Relaxed structures from a DFT study of a C vacancy near the interface of SiO2 on 4H-SiC(1-100)

They can include metastable forms and reference structures, such as a clean host or a free molecule. Learned potentials proposed many of the starting structures, and made any amorphous part.

A periodic cell (C79H4O69Si112, charge -2), relaxed in r2SCAN:
264
Lattice="12.3112 0 0 0 10.0772 0 -0.1149 0.7693 25.09" pbc="T T T"
Si 4.526 5.286 0.144
Si 7.625 5.157 0.164
C 7.761 7.063 0.203
C 1.498 7.188 0.24
C 4.611 7.202 0.156
H 3.045 10.042 0.18
Si 10.785 5.157 0.304
Si 1.478 5.292 0.318
C 10.751 7.048 0.371
C 9.199 4.538 1.005
C 6.04 4.572 0.952
Si 6.114 2.701 1.119
Si 3.04 2.79 1.127
Si 3.067 7.772 1.137
Si 6.176 7.762 1.079
Si 9.178 2.706 1.206
Si 12.293 2.656 1.17
C -0.003 4.542 1.176
C 3.036 4.684 1.171
Si 9.21 7.736 1.222
Si 12.285 7.769 1.19
C 3.052 9.639 1.202
C 9.192 9.65 1.201
C 12.243 9.645 1.201
C 6.184 9.659 1.178
Si 1.508 0.202 2.048
Si 4.607 0.216 2.029
C 1.536 2.093 2.031
C 4.559 2.113 2.001
Si 10.723 0.195 2.107
Si 7.672 0.266 2.124
C 10.745 2.089 2.075
C 7.635 2.169 2.057
Si 6.111 5.074 2.837
Si 9.193 5.048 2.887
Si 3.046 5.257 2.946
C 3.062 7.147 2.918
C 6.169 7.059 2.861
C 12.293 7.107 2.943
Si -0.013 5.204 2.955
C 9.195 7.036 2.959
Si 1.523 2.709 3.821
Si 4.589 2.722 3.809
Si 7.659 3.357 3.778
C 1.521 4.6 3.838
C 4.535 4.605 3.806
C 10.798 4.59 3.824
Si 4.631 7.741 3.778
Si 7.67 7.706 3.811
Si 10.733 7.712 3.832
Si 1.52 7.751 3.821
C 1.509 9.635 3.826
C 4.619 9.647 3.808
C 7.679 9.625 3.85
Si 10.743 2.71 3.852
C 10.729 9.618 3.858
Si 3.065 0.186 4.694
Si 12.28 0.183 4.718
Si 6.16 0.264 4.689
Si 9.191 0.251 4.722
C -0.011 2.074 4.714
C 3.047 2.076 4.703
C 9.221 2.14 4.729
C 6.128 2.159 4.681
Si 7.671 5.081 5.601
Si 1.513 5.22 5.612
Si 4.598 5.22 5.579
Si 10.742 5.214 5.596
C 1.518 7.118 5.61
C 4.604 7.119 5.575
C 7.673 7.06 5.577
C 10.753 7.108 5.614
Si 6.125 2.712 6.44
Si -0.03 2.699 6.484
Si 3.053 2.699 6.47
Si 9.226 2.709 6.479
C -0.031 4.591 6.509
C 3.056 4.592 6.504
C 6.087 4.591 6.529
Si -0.029 7.737 6.496
Si 3.069 7.738 6.475
Si 6.153 7.732 6.455
Si 9.2 7.728 6.474
C -0.025 9.624 6.502
C 3.055 9.626 6.482
C 6.144 9.636 6.47
C 9.213 9.63 6.498
C 9.252 4.59 6.552
C 4.591 2.071 7.342
Si 4.603 10.258 7.345
C 1.504 2.075 7.369
C 7.67 2.085 7.358
C 10.765 2.08 7.419
Si 1.513 10.259 7.368
Si 7.677 10.271 7.361
Si 10.75 10.263 7.388
Si 6.119 5.228 8.25
Si 3.062 5.218 8.283
Si 9.224 5.229 8.281
Si 12.266 5.22 8.285
C -0.032 7.115 8.295
C 3.068 7.114 8.275
C 6.15 7.122 8.251
C 9.216 7.124 8.277
Si 1.493 2.694 9.129
Si 4.598 2.704 9.081
Si 7.669 2.709 9.114
C 7.661 4.597 9.118
Si 4.629 7.732 9.139
Si 7.681 7.751 9.147
C 4.601 9.614 9.128
Si 10.76 2.712 9.19
C 1.496 4.585 9.164
C 4.606 4.593 9.2
C 10.742 4.605 9.245
Si 1.519 7.739 9.15
Si 10.734 7.748 9.181
C 1.507 9.626 9.161
C 7.685 9.636 9.151
C 10.761 9.635 9.183
C 3.057 2.045 9.928
C 6.115 2.07 9.971
C 9.2 2.08 10.034
Si 3.066 10.226 10.006
Si 6.135 10.264 9.992
Si 9.22 10.274 10.043
C -0.006 2.096 10.126
Si -0.019 10.27 10.081
Si 1.489 5.233 10.922
Si 7.654 5.234 10.853
C 1.524 7.124 10.941
C 4.667 7.112 10.94
C 7.685 7.134 10.947
Si 4.647 5.217 10.992
Si 10.727 5.256 11.032
C 10.718 7.149 11.005
Si 3.039 2.698 11.618
Si 6.074 2.676 11.714
Si 9.213 2.687 11.798
C 3.034 4.585 11.767
C 9.127 4.564 11.795
Si 3.114 7.695 11.78
Si -0.024 7.762 11.813
Si 6.178 7.8 11.832
C 3.078 9.566 11.803
C 6.142 9.674 11.771
C 9.224 9.692 11.845
Si -0.009 2.752 11.933
C 6.211 4.549 11.876
C -0.036 4.648 11.947
Si 9.181 7.815 11.876
C -0.015 9.624 11.889
C 4.521 2.089 12.603
C 7.607 2.115 12.643
C 1.616 2.048 12.661
C 10.738 2.086 12.726
Si 1.571 10.222 12.685
Si 4.595 10.275 12.655
Si 7.652 10.327 12.675
Si 10.764 10.29 12.787
O 8.702 4.937 13.174
O 3.28 6.926 13.245
O -0.059 7.107 13.325
Si 7.156 4.441 13.53
Si 2.989 5.333 13.463
O 6.384 7.493 13.471
O 8.98 7.561 13.518
Si 0.091 5.507 13.618
H 10.668 2.474 13.752
O 7.311 2.83 13.903
O 2.126 2.513 13.969
Si 3.77 2.772 14.129
H 4.627 9.821 14.063
O 1.566 5.249 14.223
O 1.714 9.722 14.227
O 7.614 9.72 14.198
O 4.003 4.401 14.346
Si 7.659 8.09 14.335
O 10.821 9.826 14.368
O 11.381 5.094 14.803
O 6.649 5.114 14.88
O 4.203 2.08 15.502
O 2.79 7.749 15.745
Si 1.754 9.005 15.664
O 7.652 7.81 15.934
Si 11.184 9.412 15.891
O 0.233 8.52 15.975
Si 11.322 4.69 16.363
Si 6.101 5.167 16.391
O 11.005 3.103 16.459
O 5.071 6.421 16.462
O 9.955 8.677 16.611
O 11.513 0.622 16.798
Si 3.981 7.537 16.836
O 2.271 10.105 16.753
Si 4.184 2.847 16.925
O 5.472 3.796 16.982
O 2.94 3.868 17.093
O 0.433 4.939 17.141
O 10.108 5.467 17.074
O 4.616 9.038 17.103
Si 8.502 8.354 17.241
O 7.402 5.281 17.296
Si 11.686 2.039 17.472
O 0.925 2.433 17.714
Si 3.574 10.158 17.729
Si 1.518 3.938 17.84
O 4.154 1.583 17.947
Si 8.794 5.541 18.019
O 7.77 9.643 17.955
O 3.239 7.111 18.217
O 8.677 7.151 18.351
O 11.019 2.145 18.93
O 8.912 4.36 19.14
O 3.165 9.6 19.195
O 1.795 4.348 19.373
Si 8.012 10.21 19.496
Si 3.322 8.019 19.564
O 9.587 9.8 19.611
O 7.882 1.796 19.763
O 4.813 7.787 20.125
Si 8.554 3.255 20.313
O 11.684 8.164 20.345
Si 11.268 2.161 20.536
O 2.072 7.603 20.467
O 6.997 9.331 20.458
Si 10.66 9.377 20.748
Si 1.19 4.351 20.878
O 0.184 3.091 21
O 11.534 10.72 21.036
O 9.891 2.785 21.1
O 0.368 5.746 21.054
Si 0.598 7.353 21.085
Si 6.102 8.074 21.065
O 6.939 6.688 21.191
O 7.772 4.199 21.402
O 2.415 4.148 21.937
O 9.651 8.986 21.932
Si 7.799 5.668 22.143
O 9.241 6.446 22.319
O 5.473 8.327 22.517
O 0.614 7.919 22.577
Si 9.364 7.903 23.075
O 2.939 8.965 23.106
Si 2.72 4.524 23.493
Si 4.476 8.925 23.629
O 4.045 5.468 23.702
O 7.294 5.487 23.667
Si 1.413 8.801 23.663
O 0.775 10.315 23.686
O 4.986 10.481 23.729
O 7.656 0.882 23.867
O 10.503 0.85 23.892
O 1.426 5.426 23.896
O 7.98 8.236 23.889
H 10.859 5.578 23.971
O 10.636 8.161 24.041
Si 11.985 1.04 24.58
Si 6.181 1.106 24.574
Si 9.079 1.187 24.622
O 2.858 3.276 24.556
O 5.937 2.709 24.726
O -0.088 2.659 24.768
O 9.115 2.805 24.796

A periodic cell (C79H4O69Si112, charge -1, net moment 1 μB), relaxed in r2SCAN:
264
Lattice="12.3112 0 0 0 10.0772 0 -0.1149 0.7693 25.09" pbc="T T T"
Si 4.515 5.317 0.142
C 4.601 7.236 0.142
Si 7.619 5.196 0.171
C 7.759 7.108 0.194
C 1.485 7.209 0.234
H 3.033 10.059 0.179
Si 1.462 5.314 0.318
Si 10.721 5.181 0.382
C 10.736 7.075 0.369
C 6.045 4.613 0.968
Si 6.163 7.82 1.049
Si 3.029 2.81 1.122
C 9.128 4.586 1.149
Si 3.056 7.788 1.129
Si 6.101 2.747 1.165
Si 12.283 2.679 1.172
C 12.284 4.564 1.18
C 3.029 4.702 1.169
Si 9.208 7.812 1.191
Si 12.276 7.785 1.188
C 3.041 9.657 1.202
C 6.177 9.709 1.173
C 9.178 9.711 1.197
C 12.229 9.664 1.201
Si 9.165 2.752 1.28
Si 1.497 0.218 2.046
Si 4.593 0.232 2.029
C 1.526 2.111 2.03
C 4.55 2.129 2.008
Si 10.718 0.216 2.111
Si 7.659 0.261 2.139
C 10.737 2.108 2.088
C 7.624 2.195 2.17
Si 6.217 5.246 2.78
C 6.141 7.164 2.825
Si 3.071 5.264 2.939
C 12.287 7.114 2.942
C 3.055 7.15 2.91
C 9.219 7.183 2.928
Si 12.257 5.212 2.956
Si 9.024 5.307 2.955
Si 1.514 2.722 3.819
Si 4.583 2.727 3.804
C 1.516 4.608 3.834
C 4.634 4.616 3.782
C 10.685 4.606 3.817
Si 7.661 7.746 3.797
Si 10.75 7.747 3.832
Si 1.517 7.752 3.82
Si 4.609 7.758 3.766
C 1.502 9.645 3.823
C 4.592 9.645 3.804
Si 10.727 2.723 3.853
C 7.665 9.636 3.867
C 10.742 9.632 3.862
Si 7.62 2.826 4.025
Si 3.053 0.192 4.696
Si 6.118 0.178 4.72
Si 9.205 0.179 4.746
Si 12.281 0.194 4.724
C 6.072 2.046 4.733
C 3.045 2.09 4.699
C 12.284 2.092 4.714
C 9.221 2.058 4.756
Si 7.747 4.999 5.474
C 7.676 7.022 5.536
Si 1.521 5.219 5.61
Si 4.622 5.215 5.561
Si 10.742 5.209 5.596
C 1.52 7.115 5.604
C 4.606 7.112 5.559
C 10.756 7.102 5.604
Si 6.159 7.69 6.446
Si -0.026 2.697 6.489
Si 3.053 2.696 6.472
Si 6.114 2.685 6.477
Si 9.236 2.678 6.517
C -0.025 4.586 6.499
C 3.073 4.586 6.485
C 6.135 4.564 6.456
C 9.257 4.556 6.529
Si -0.026 7.73 6.495
Si 3.072 7.73 6.47
Si 9.198 7.691 6.466
C -0.023 9.618 6.498
C 3.054 9.62 6.477
C 6.142 9.591 6.484
C 9.213 9.593 6.508
C 4.585 2.051 7.348
C 1.506 2.067 7.363
C 7.67 2.055 7.363
C 10.771 2.056 7.419
Si 1.515 10.25 7.372
Si 4.599 10.233 7.353
Si 7.676 10.235 7.37
Si 10.755 10.237 7.397
Si 6.145 5.202 8.214
C 6.158 7.092 8.238
Si -0.039 5.21 8.28
Si 3.071 5.207 8.271
Si 9.222 5.204 8.271
C -0.029 7.104 8.287
C 3.073 7.102 8.265
C 9.217 7.096 8.266
Si 1.498 2.682 9.13
Si 4.599 2.686 9.087
Si 7.672 2.685 9.124
C 7.667 4.572 9.105
Si 1.524 7.726 9.147
Si 4.636 7.71 9.133
Si 7.684 7.725 9.145
C 4.605 9.593 9.127
Si 10.764 2.694 9.195
C 1.504 4.573 9.15
C 4.623 4.575 9.167
C 10.745 4.587 9.228
Si 10.736 7.727 9.179
C 1.51 9.613 9.157
C 7.687 9.611 9.151
C 10.764 9.615 9.182
C 3.059 2.029 9.926
C 6.117 2.05 9.969
C 9.205 2.059 10.032
Si 3.07 10.208 10.008
Si 6.136 10.243 9.996
Si 9.223 10.253 10.047
C -0.002 2.08 10.121
Si -0.015 10.253 10.083
Si 7.657 5.214 10.845
Si 1.496 5.218 10.914
C 1.529 7.11 10.932
C 4.675 7.094 10.929
C 7.69 7.113 10.94
Si 4.659 5.201 10.976
Si 10.731 5.239 11.024
C 10.721 7.132 10.998
Si 3.044 2.682 11.617
Si 6.077 2.658 11.716
C 3.045 4.57 11.749
Si 9.218 2.669 11.799
C 9.131 4.545 11.783
Si -0.019 7.747 11.807
Si 3.121 7.679 11.774
Si 6.183 7.781 11.831
C 3.082 9.55 11.799
C 6.146 9.656 11.769
C 9.228 9.675 11.843
Si -0.004 2.738 11.933
C 6.215 4.531 11.864
C -0.031 4.633 11.935
Si 9.184 7.797 11.877
C -0.011 9.609 11.885
C 4.524 2.071 12.6
C 7.612 2.099 12.64
C 1.621 2.033 12.658
C 10.744 2.071 12.723
Si 1.575 10.206 12.686
Si 4.599 10.257 12.656
Si 7.656 10.311 12.676
Si 10.769 10.275 12.789
O 8.706 4.925 13.158
O 3.291 6.911 13.234
O -0.053 7.093 13.316
Si 7.16 4.431 13.525
Si 3 5.318 13.452
O 6.39 7.476 13.466
O 8.983 7.545 13.515
Si 0.097 5.494 13.611
H 10.674 2.458 13.749
O 7.315 2.818 13.896
O 2.132 2.5 13.963
Si 3.776 2.757 14.129
H 4.63 9.802 14.063
O 1.575 5.231 14.204
O 1.72 9.705 14.222
O 7.617 9.704 14.195
O 4.014 4.386 14.331
Si 7.663 8.074 14.337
O 10.827 9.813 14.367
O 11.387 5.085 14.795
O 6.658 5.107 14.872
O 4.212 2.069 15.501
O 2.793 7.739 15.745
Si 1.759 8.995 15.666
O 7.656 7.803 15.935
Si 11.19 9.409 15.895
O 0.236 8.514 15.975
Si 11.329 4.688 16.358
Si 6.109 5.162 16.386
O 5.078 6.415 16.45
O 11.013 3.102 16.452
O 9.957 8.68 16.611
O 2.278 10.102 16.746
O 11.523 0.622 16.794
Si 3.99 7.53 16.832
Si 4.194 2.841 16.923
O 5.481 3.79 16.973
O 2.948 3.861 17.085
O 0.442 4.939 17.131
O 10.116 5.467 17.07
O 4.622 9.032 17.096
Si 8.505 8.356 17.241
O 7.412 5.279 17.287
Si 11.692 2.041 17.469
O 0.929 2.435 17.722
Si 3.582 10.155 17.721
Si 1.527 3.939 17.834
O 4.163 1.578 17.945
Si 8.801 5.544 18.013
O 7.773 9.647 17.954
O 3.257 7.103 18.219
O 8.68 7.152 18.351
O 11.016 2.152 18.924
O 8.916 4.371 19.143
O 3.171 9.597 19.188
O 1.807 4.362 19.365
Si 8.02 10.221 19.491
Si 3.334 8.019 19.559
O 9.595 9.809 19.605
O 7.891 1.806 19.767
O 4.822 7.796 20.133
Si 8.563 3.265 20.313
O 11.698 8.179 20.333
Si 11.276 2.175 20.526
O 2.087 7.604 20.47
O 7.012 9.342 20.462
Si 10.676 9.395 20.735
Si 1.196 4.365 20.864
O 11.547 0.659 21.03
O 0.193 3.104 20.99
O 0.372 5.758 21.05
O 9.901 2.798 21.102
Si 0.607 7.364 21.071
Si 6.106 8.098 21.068
O 6.929 6.706 21.229
O 7.786 4.213 21.412
O 2.415 4.166 21.937
O 9.681 9.014 21.936
Si 7.816 5.683 22.143
O 9.254 6.47 22.304
O 5.473 8.391 22.516
O 0.621 7.93 22.567
Si 9.383 7.922 23.061
O 2.925 9.022 23.111
Si 2.714 4.539 23.489
Si 4.464 8.978 23.617
O 4.043 5.483 23.711
O 7.342 5.503 23.686
Si 1.397 8.826 23.651
O 0.741 10.333 23.683
O 4.97 10.54 23.746
O 7.644 0.935 23.863
O 10.473 0.92 23.905
O 1.416 5.432 23.906
O 8.002 8.268 23.883
O 10.661 8.15 24.036
H 10.658 5.534 24.057
Si 11.966 1.068 24.579
Si 6.175 1.161 24.574
Si 9.053 1.261 24.629
O 2.86 3.291 24.557
O -0.104 2.686 24.775
O 5.985 2.769 24.774
O 9.039 2.877 24.861

A periodic cell (C79H4O69Si112, charge -1, net moment 1 μB), relaxed in r2SCAN:
264
Lattice="12.3112 0 0 0 10.0772 0 -0.1149 0.7693 25.09" pbc="T T T"
Si 4.483 5.293 0.13
C 4.577 7.208 0.141
Si 7.593 5.15 0.166
C 7.735 7.061 0.197
C 1.46 7.181 0.242
H 3.017 10.041 0.175
Si 1.425 5.286 0.329
C 10.71 7.021 0.413
Si 10.66 5.133 0.451
C 6.007 4.585 0.943
Si 6.138 7.796 1.038
Si 6.079 2.712 1.119
Si 3.01 2.795 1.12
Si 3.036 7.77 1.128
C 6.15 9.674 1.147
Si 12.264 2.646 1.177
Si 9.158 2.693 1.239
C 9.058 4.518 1.188
C 12.253 4.528 1.202
C 3.002 4.686 1.17
Si 9.171 7.721 1.237
Si 12.252 7.75 1.205
C 3.027 9.639 1.198
C 9.17 9.632 1.197
C 12.217 9.631 1.207
Si 1.484 0.198 2.046
Si 4.581 0.22 2.016
C 1.515 2.091 2.032
C 4.541 2.117 1.991
Si 7.645 0.192 2.095
Si 10.701 0.174 2.112
C 7.611 2.08 2.066
C 10.72 2.07 2.092
Si 6.211 5.287 2.734
C 6.109 7.188 2.827
Si 3.064 5.262 2.935
C 3.041 7.15 2.916
Si 12.218 5.187 2.977
C 9.14 7.067 2.986
C 12.263 7.09 2.96
Si 8.748 5.104 3.091
Si 1.519 2.716 3.817
Si 4.604 2.745 3.779
Si 7.741 2.721 3.837
C 1.511 4.604 3.84
C 4.658 4.629 3.767
Si 1.499 7.744 3.825
Si 10.705 7.689 3.844
Si 4.593 7.78 3.766
Si 7.636 7.755 3.817
C 1.5 9.637 3.826
C 4.594 9.672 3.804
Si 10.742 2.711 3.854
C 10.657 4.575 3.853
C 7.663 9.64 3.857
C 10.729 9.592 3.863
Si 3.052 0.205 4.693
Si 6.134 0.216 4.703
Si 9.211 0.164 4.747
Si 12.276 0.177 4.722
C -0.016 2.075 4.716
C 3.067 2.103 4.69
C 6.146 2.126 4.681
C 9.239 2.038 4.755
Si 4.644 5.244 5.545
Si 1.529 5.228 5.612
Si 7.795 5.221 5.571
Si 10.753 5.207 5.608
C 1.523 7.124 5.612
C 4.615 7.141 5.561
C 7.679 7.138 5.606
C 10.753 7.103 5.628
Si 6.156 2.726 6.448
C 6.179 4.607 6.429
Si -0.014 2.708 6.485
Si 3.069 2.72 6.461
Si 9.239 2.703 6.511
C -0.01 4.596 6.51
C 3.095 4.609 6.478
Si -0.023 7.739 6.502
Si 3.075 7.75 6.472
Si 9.218 7.741 6.502
Si 6.15 7.757 6.471
C -0.019 9.628 6.504
C 3.061 9.642 6.477
C 9.226 9.626 6.523
C 6.143 9.65 6.48
C 9.268 4.586 6.56
C 4.614 2.092 7.323
Si 4.605 10.274 7.349
C 1.523 2.085 7.359
C 7.683 2.086 7.364
C 10.779 2.085 7.416
Si 1.522 10.267 7.37
Si 7.684 10.269 7.374
Si 10.767 10.266 7.401
Si 6.163 5.236 8.211
C 6.162 7.127 8.246
Si -0.025 5.227 8.287
Si 3.085 5.23 8.266
Si 9.243 5.229 8.296
C -0.02 7.121 8.297
C 3.081 7.126 8.267
C 9.229 7.121 8.287
Si 1.512 2.703 9.125
Si 4.617 2.713 9.074
Si 7.683 2.714 9.126
C 7.677 4.601 9.113
Si 4.64 7.739 9.138
C 4.613 9.624 9.123
Si 10.776 2.718 9.197
C 1.521 4.593 9.151
C 4.64 4.602 9.157
C 10.761 4.608 9.244
Si 1.533 7.747 9.151
Si 7.693 7.753 9.154
Si 10.749 7.751 9.191
C 1.52 9.634 9.158
C 7.695 9.639 9.153
C 10.774 9.64 9.187
C 3.077 2.054 9.916
C 6.128 2.076 9.966
C 9.216 2.085 10.033
Si 3.079 10.233 10.007
Si 6.145 10.269 9.997
C 0.012 2.102 10.118
Si -0.003 10.275 10.086
Si 9.233 10.278 10.05
Si 1.51 5.239 10.916
Si 7.666 5.239 10.853
C 1.54 7.13 10.936
C 4.682 7.119 10.931
C 7.698 7.138 10.947
Si 4.672 5.225 10.973
Si 10.745 5.261 11.036
C 10.732 7.154 11.009
Si 3.058 2.704 11.612
Si 6.087 2.681 11.716
C 3.059 4.592 11.747
Si 9.228 2.692 11.802
C 9.141 4.569 11.791
Si 3.13 7.701 11.777
Si -0.008 7.768 11.816
Si 6.19 7.805 11.834
C 3.092 9.573 11.798
C 6.154 9.679 11.769
C 9.236 9.698 11.845
Si 0.008 2.758 11.931
C 6.225 4.554 11.866
C -0.016 4.653 11.939
Si 9.193 7.82 11.882
C -0.001 9.63 11.887
C 4.536 2.092 12.597
C 7.621 2.121 12.64
C 1.634 2.054 12.652
C 10.756 2.091 12.723
Si 1.585 10.227 12.687
Si 4.608 10.279 12.656
Si 7.665 10.332 12.678
Si 10.778 10.295 12.79
O 8.711 4.946 13.166
O 3.303 6.93 13.236
O -0.039 7.111 13.323
Si 7.166 4.45 13.529
Si 3.014 5.337 13.452
O 6.394 7.497 13.468
O 8.988 7.566 13.518
Si 0.111 5.511 13.617
H 10.689 2.479 13.749
O 7.32 2.837 13.896
O 2.143 2.522 13.957
Si 3.786 2.775 14.128
H 4.639 9.824 14.063
O 1.59 5.249 14.207
O 1.728 9.726 14.224
O 7.623 9.723 14.197
O 4.026 4.403 14.332
Si 7.667 8.093 14.339
O 10.828 9.823 14.364
O 11.398 5.093 14.795
O 6.656 5.123 14.876
O 4.216 2.079 15.498
O 2.797 7.751 15.74
Si 1.761 9.006 15.664
O 7.658 7.812 15.935
Si 11.192 9.412 15.89
O 0.239 8.519 15.965
Si 11.331 4.691 16.358
Si 6.106 5.17 16.39
O 11.013 3.105 16.451
O 5.075 6.422 16.458
O 9.96 8.683 16.61
O 11.526 0.624 16.786
Si 3.985 7.537 16.835
O 2.276 10.107 16.752
Si 4.193 2.845 16.923
O 5.478 3.797 16.975
O 2.944 3.862 17.082
O 0.442 4.941 17.132
O 10.114 5.467 17.065
O 4.62 9.037 17.104
Si 8.509 8.355 17.244
O 7.41 5.284 17.29
Si 11.688 2.04 17.467
O 0.923 2.437 17.724
Si 3.579 10.158 17.729
Si 1.525 3.939 17.834
O 4.161 1.583 17.946
Si 8.802 5.541 18.013
O 7.772 9.64 17.959
O 3.24 7.111 18.214
O 8.687 7.149 18.35
O 11.004 2.132 18.919
O 8.915 4.36 19.136
O 3.167 9.599 19.195
O 1.805 4.356 19.365
Si 8.005 10.21 19.499
Si 3.32 8.018 19.561
O 9.575 9.795 19.633
O 7.875 1.795 19.761
O 4.807 7.782 20.133
Si 8.551 3.253 20.304
O 11.685 8.169 20.33
Si 11.261 2.158 20.522
O 2.071 7.603 20.47
O 6.992 9.331 20.466
Si 10.664 9.377 20.753
Si 1.178 4.353 20.858
O 11.534 0.646 21.037
O 0.176 3.092 20.976
O 0.356 5.747 21.039
O 9.886 2.781 21.096
Si 0.592 7.352 21.068
Si 6.094 8.077 21.067
O 6.926 6.69 21.217
O 7.768 4.196 21.397
O 2.388 4.149 21.938
O 9.689 8.98 21.965
Si 7.803 5.662 22.136
O 9.244 6.439 22.305
O 5.46 8.349 22.52
O 0.593 7.907 22.569
Si 9.375 7.882 23.081
O 2.905 8.975 23.107
Si 2.678 4.521 23.489
Si 4.445 8.942 23.612
O 4 5.473 23.698
O 7.322 5.47 23.674
Si 1.377 8.792 23.656
O 0.743 10.306 23.691
O 4.949 10.505 23.724
O 10.474 0.848 23.901
O 7.633 0.89 23.858
O 1.373 5.401 23.917
O 7.989 8.231 23.893
H 10.564 5.486 24.124
O 10.637 8.089 24.078
Si 6.157 1.127 24.549
Si 11.958 1.03 24.584
Si 9.052 1.186 24.621
O 2.84 3.274 24.556
O 5.952 2.737 24.728
O 12.193 2.649 24.781
O 9.074 2.807 24.828
